Crystal & Symmetry & System & Method & Remark & Surface energy [J/m2] \\
\hline
lanthanum tantalate & I4_1/a & (101) face, thickness t = 9.7 Å & DFT-HSE06 & doubtful: it includes the strain energy of another functional's geometry & 0.95 \\
BaYIn2 & P4/mmm & (110) face, thickness t = 8.3 Å & GAM & doubtful: it includes the strain energy of another functional's geometry & 0.65 \\
Sc4Pd2Al & R-3m & (0001) face, thickness t = 14.7 Å & WC & doubtful: it includes the strain energy of another functional's geometry & 1.01 \\
Pd2TeSe6 & P-31m & (11-20) face, thickness t = 13.4 Å & optPBE-vdW & doubtful: it includes the strain energy of another functional's geometry & 0.34 \\
PtCu & I4_1/amd & (001) face, thickness t = 3.8 Å & r2SCAN+SOC & - & 2.01 \\
LiYS2 & I41/amd & (100) surface, 10.8 Å film & HISS & doubtful: it includes the strain energy of another functional's geometry & 0.51 \\
Sc6Sb5Se & C2/m & (010) surface, 6.1 Å film & SOGGA & doubtful: it includes the strain energy of another functional's geometry & 1.26 \\
Ta8Mo & I4/mmm & (110) surface, 13.9 Å film & DFT-r2SCAN & - & 2.63 \\
MgPb2S2Se & P-3m1 & (10-10) face, thickness t = 14.0 Å & DFT-r2SCAN & - & 0.42 \\
MgNi2Al & Fm-3m & (110) face, thickness t = 6.2 Å & DFT (LDA) & doubtful: it includes the strain energy of another functional's geometry & 1.90 \\
Sc3RhCo2 & P4/mmm & (110) face, thickness t = 8.8 Å & DFT-PBEsol & - & 1.92 \\
Ba3LaO4 & C2/m & (010) surface, 7.5 Å film & SevenNet-0 (machine-learned potential) & - & 0.35 \\
Hf2Au8Zn & Immm & (001) face, thickness t = 6.3 Å & mBEEF & doubtful: it includes the strain energy of another functional's geometry & 1.29 \\
Hg2SeTe & I-42d & (110) face, thickness t = 9.0 Å & MACE-MPA-0 (machine-learned potential) & - & 0.10 \\
FeTi2Si2 & P4/mbm & (100) face, thickness t = 6.0 Å & MACE-MPA-0 (machine-learned potential) & - & 2.44 \\
NbCoGe & Pnma & (010) face, thickness t = 7.4 Å & DFT-HSE06 & doubtful: it includes the strain energy of another functional's geometry & 2.79 \\